DFT results

CuCoNiS4 in #74; GGA-PBEsol; DOS near E_F (about ±0.4 eV): 0.449 states/eV per atom